Simulation summary

Compound  Symmetry  System  Method  Remark  Result
γ-AlTi  P4/mmm  Fe atom occupying an Al lattice site, 1 in 16  HSE  -  average DOS within approximately ±0.4 eV of the Fermi level 0.571 states/eV per atom
VW2TaS8 (vanadium tungsten tantalum sulfide)  P3m1  neutral interstitial O atom, 36-atom cell  GGA-PBEsol  -  average DOS within approximately ±0.4 eV of the Fermi level 0.317 states/eV per atom; spin polarisation near the Fermi level -12.79 %; net spin magnetic moment per cell 2.601 Bohr magnetons; largest local magnetic moment (spin contribution) 1.050 Bohr magnetons
HgLa4Pt6Sn8Zn  I-42m  -  r²SCAN  doubtful: the cell and its end members may not have kept one structure  mixing enthalpy with respect to P-4m2 La2Pt3ZnSn4 and P-4m2 La2Pt3HgSn4 -1.834 meV/atom
CaMnF6  Fm-3m  Sb substituting for Ca, 1 in 4  r²SCAN  doubtful: the cell's symmetry or starting geometry may have kept it from a lower structure  length of lattice vector a 8.123 Å; relative variation of the volume per atom 0.598 %